{"compound": "Cu(111) on a BeO2H2(101) substrate", "method": "r2SCAN+rVV10", "shortest film–substrate distance [Å]": 2.03, "interface dipole potential step ΔV [eV]": 1.53}
{"compound": "ScAl3(100) on a Ba2ZrO4(001) substrate", "method": "r2SCAN+rVV10", "shortest film–substrate distance [Å]": 2.18, "interface dipole potential step ΔV [eV]": 3.54}
{"compound": "PdCoO2(01-12) on an ErNiSb(110) substrate", "method": "r2SCAN+rVV10", "shortest film–substrate distance [Å]": 2.13, "interface dipole potential step ΔV [eV]": 1.12}
{"compound": "NiSi2(110) on a Ba4As2O(001) substrate", "method": "r2SCAN+rVV10", "shortest film–substrate distance [Å]": 2.44, "interface dipole potential step ΔV [eV]": 1.67}
{"compound": "TaC(100) on a tetragonal HfO2(001) substrate", "method": "r2SCAN+rVV10", "shortest film–substrate distance [Å]": 2.09, "interface dipole potential step ΔV [eV]": -0.663}
{"compound": "ZrRh3(110) on a Rb2O(110) substrate, fit 2", "method": "r2SCAN+rVV10", "shortest film–substrate distance [Å]": 1.98, "interface dipole potential step ΔV [eV]": 3.00}
{"compound": "Cu2GeTe3(010) on a hexagonal CdS(11-20) substrate", "method": "r2SCAN+rVV10", "shortest film–substrate distance [Å]": 2.26, "interface dipole potential step ΔV [eV]": -0.387}
{"compound": "Fm-3m Ag(110) on P21/m ZrS3(001)", "method": "r2SCAN+rVV10", "shortest film–substrate distance [Å]": 2.58, "interface dipole potential step ΔV [eV]": -0.714}
{"compound": "trigonal Pr2O3(0001) on a Si(111) substrate, fit 2", "method": "r2SCAN+rVV10", "shortest film–substrate distance [Å]": 1.69}
{"compound": "Re(0001) on a rhombohedral Ga2O3(0001) substrate", "method": "r2SCAN+rVV10", "shortest film–substrate distance [Å]": 2.38, "interface dipole potential step ΔV [eV]": 0.933}
{"compound": "NdSb(100) on a KCl(100) substrate, fit 2", "method": "r2SCAN+rVV10", "shortest film–substrate distance [Å]": 3.12, "interface dipole potential step ΔV [eV]": 1.12}
{"compound": "Al(100) on an AgCuS(010) substrate", "method": "r2SCAN+rVV10", "shortest film–substrate distance [Å]": 2.32, "interface dipole potential step ΔV [eV]": -0.791}